Calculated properties

Formula, Case, Functional, Remark, Result
oxygen vacancy with 2 incorporated hydrogen atoms near the interface of amorphous SiO₂ on amorphous InGaZnO₄, 0.3 Å from interface 1 on the amorphous SiO₂ side, HSE, one site in one model; shallow levels aren't counted; the passivant doesn't stay bonded at the defect; its depth differs with its charge, stable charge with the Fermi level at the VBM of amorphous InGaZnO4 4 e; stable charge with the Fermi level at the CBM of amorphous InGaZnO4 2 e
near-interface O vacancy with 2 incorporated H atoms in an amorphous Al₂O₃/bixbyite In₂O₃(001) stack, "2.4 Å deep in bixbyite-phase In₂O₃, relative to interface 1", HISS, one site in one model; not checked against measurements, binding energy (positive if bound) relative to 2 free H atoms (charge +2 before and after) 5.44 eV; binding energy (positive if bound) relative to 2 free H atoms (charge 0 before and after) 4.32 eV; binding energy (positive if bound) relative to 2 free H atoms (Fermi level at the CBM of bixbyite In2O3) 5.24 eV